First-principles data

1. InGaAlAs₃ in P3m1, No. 156, (112̄0) face, 4.1 Å film: HSE06@PBE theoretical band gap 2.41 eV